Computed values

CoGa8Y2 (P4/mmm), ε_[001] = -1%, uniaxial | MACE-MPA-0 (machine-learned potential) | cell volume per atom: 18.2 Å3/atom
GaLiMo2O8 (P-1), -2.4% biaxial strain parallel to (010) | PET-MAD-S 1.6 (machine-learned potential) | strain energy: 4.747 meV/atom | mean in-plane stress (negative in compression): -2.469 GPa
rhombohedral bismuth iron oxide, +2.25% biaxial strain parallel to (0001) | LDA | calculated direct gap Eg,dir: 0.750 eV
tungsten(IV) telluride, nanosheet | PBE | EA: 3.65 eV